Task: estimate the v2-sregTM result for Si replacing C (Si_C) (site 1 of 2) in Hf4C3O [#65] (on 1 of 12 sublattice sites).
Answer: density of states within about 0.4 eV of the Fermi level 0.233 states/eV per atom